1. BaSrPCl (R3m): PBEsol (remark: without LO-TO splitting) maximum zone-center phonon frequency (no LO-TO splitting) 234 cm⁻¹
2. intermetallic CrPt<sub>6</sub>Sn (P4/mmm): PET-OMat-S (machine-learned potential) (remark: without LO-TO splitting) maximum zone-center phonon frequency (no LO-TO splitting) 211 cm⁻¹
3. C<sub>32</sub>H<sub>22</sub>Br<sub>2</sub>O<sub>2</sub> (P-1): HSE06+D3(BJ) (remark: without LO-TO splitting) maximum zone-center phonon frequency (no LO-TO splitting) 3234 cm⁻¹
4. Hf<sub>5</sub>Se<sub>3</sub>S (Cm): MACE-MPA-0 (machine-learned potential) (remark: without LO-TO splitting) maximum zone-center phonon frequency (no LO-TO splitting) 248 cm⁻¹
5. InZrCu4 (F-43m): PET-OMAD-S (machine-learned potential) (remark: without LO-TO splitting) maximum zone-center phonon frequency (no LO-TO splitting) 295 cm⁻¹
6. RbNaMgCdBi<sub>2</sub> (Pmm2): MACE-MPA-0 (machine-learned potential) (remark: without LO-TO splitting) maximum zone-center phonon frequency (no LO-TO splitting) 187 cm⁻¹
7. hafnium aluminum carbide Hf<sub>6</sub>Al<sub>2</sub>C (Fm-3m): SevenNet-0 (machine-learned potential) (remark: without LO-TO splitting) maximum zone-center phonon frequency (no LO-TO splitting) 440 cm⁻¹
8. yttrium tantalum oxide YTa<sub>7</sub>O<sub>19</sub> (P-6c2): r²SCAN (remark: without LO-TO splitting) maximum zone-center phonon frequency (no LO-TO splitting) 992 cm⁻¹
9. SrPtGa2Si (I4mm): PET-MAD-S 1.6 (machine-learned potential) (remark: without LO-TO splitting) maximum zone-center phonon frequency (no LO-TO splitting) 315 cm⁻¹
10. C<sub>20</sub>H<sub>18</sub>F<sub>2</sub>N<sub>2</sub>O<sub>4</sub> (P-1), at a pressure of 1 GPa: r2SCAN+D3(BJ) (remark: doubtful: the cell isn't fully relaxed; without LO-TO splitting) maximum zone-center phonon frequency (no LO-TO splitting) 3268 cm⁻¹
11. Ca<sub>2</sub>Ni<sub>6</sub>SiC (R-3m): MACE-MPA-0 (machine-learned potential) (remark: without LO-TO splitting) maximum zone-center phonon frequency (no LO-TO splitting) 558 cm⁻¹
12. Pt2VNiGe2 (P-4m2): MACE-MPA-0 (machine-learned potential) (remark: without LO-TO splitting) maximum zone-center phonon frequency (no LO-TO splitting) 240 cm⁻¹
13. YRu<sub>2</sub>AsP (I4mm): PBEsol (remark: without LO-TO splitting) maximum zone-center phonon frequency (no LO-TO splitting) 390 cm⁻¹
14. cobalt nickel silicide CoNi<sub>2</sub>Si<sub>4</sub> (R-3m): MACE-MPA-0 (machine-learned potential) (remark: without LO-TO splitting) maximum zone-center phonon frequency (no LO-TO splitting) 346 cm⁻¹
15. Mg3Cd2ZnS6 (P-4m2): BEEF-vdW (remark: without LO-TO splitting) maximum zone-center phonon frequency (no LO-TO splitting) 392 cm⁻¹
16. thallium palladium selenide Tl<sub>2</sub>Pd<sub>3</sub>Se<sub>4</sub> (Fmmm): MACE-MPA-0 (machine-learned potential) (remark: doubtful: it relaxed to a cell whose proportions differ from the given one's by over 8%; without LO-TO splitting) maximum zone-center phonon frequency (no LO-TO splitting) 240 cm⁻¹
17. Ca2IrO4 (I4/mmm): SevenNet-l3i5 (machine-learned potential) (remark: without LO-TO splitting) maximum zone-center phonon frequency (no LO-TO splitting) 776 cm⁻¹
18. Sr2OPo (P4/nmm): BEEF-vdW (remark: without LO-TO splitting) maximum zone-center phonon frequency (no LO-TO splitting) 362 cm⁻¹
19. LaSc<sub>3</sub>As<sub>4</sub>S<sub>4</sub> (Pm): MACE-MPA-0 (machine-learned potential) (remark: without LO-TO splitting) maximum zone-center phonon frequency (no LO-TO splitting) 303 cm⁻¹
20. Ta<sub>2</sub>TiSi<sub>3</sub>C<sub>6</sub> (P3m1): PBEsol (remark: without LO-TO splitting) maximum zone-center phonon frequency (no LO-TO splitting) 770 cm⁻¹
21. cesium chromium telluride CsCrTe<sub>2</sub> (R3m): PBEsol (remark: without LO-TO splitting) maximum zone-center phonon frequency (no LO-TO splitting) 217 cm⁻¹
22. Ga<sub>6</sub>AlN<sub>6</sub>Sb (R3m): PET-MAD-S 1.6 (machine-learned potential) (remark: without LO-TO splitting) maximum zone-center phonon frequency (no LO-TO splitting) 776 cm⁻¹
23. C<sub>10</sub>H<sub>10</sub>Br<sub>2</sub>N<sub>2</sub> (P-1), at a pressure of 2 GPa: rVV10 (remark: without LO-TO splitting) maximum zone-center phonon frequency (no LO-TO splitting) 3162 cm⁻¹
24. ordered Hf<sub>0.5</sub>Ti<sub>2.5</sub>C<sub>2</sub> (P3m1): HSE06 (remark: without LO-TO splitting) maximum zone-center phonon frequency (no LO-TO splitting) 680 cm⁻¹
25. intermetallic Sr<sub>2</sub>MgAl<sub>7</sub> (P-4m2): PBEsol (remark: without LO-TO splitting) maximum zone-center phonon frequency (no LO-TO splitting) 369 cm⁻¹
26. Ga<sub>4</sub>Sb<sub>3</sub>PS<sub>4</sub> (Cm): PET-OMat-S (machine-learned potential) (remark: doubtful: it relaxed to a cell whose proportions differ from the given one's by over 8%; without LO-TO splitting) maximum zone-center phonon frequency (no LO-TO splitting) 336 cm⁻¹
27. intermetallic MgIrRhAl (F-43m): PBEsol (remark: without LO-TO splitting) maximum zone-center phonon frequency (no LO-TO splitting) 357 cm⁻¹
28. yttrium silver oxide Y<sub>3</sub>AgO (P4/mbm): PBEsol (remark: without LO-TO splitting) maximum zone-center phonon frequency (no LO-TO splitting) 372 cm⁻¹
29. In<sub>5</sub>AlN<sub>4</sub>P<sub>2</sub> (P3m1): PET-OMat-S (machine-learned potential) (remark: without LO-TO splitting) maximum zone-center phonon frequency (no LO-TO splitting) 692 cm⁻¹
30. rubidium scandium telluride RbScTe<sub>2</sub> (R-3m): PBEsol (remark: without LO-TO splitting) maximum zone-center phonon frequency (no LO-TO splitting) 234 cm⁻¹
31. intermetallic Mg<sub>2</sub>ZnAl (P4mm): PET-OMat-S (machine-learned potential) (remark: without LO-TO splitting) maximum zone-center phonon frequency (no LO-TO splitting) 241 cm⁻¹
32. Zn8S6TeSe (Pm): Stillinger-Weber (force field) (remark: without LO-TO splitting) maximum zone-center phonon frequency (no LO-TO splitting) 454 cm⁻¹